According to DFT-HSE06, Na2H(BH4) (I-42d) has a calculated least direct gap of 5.60 eV.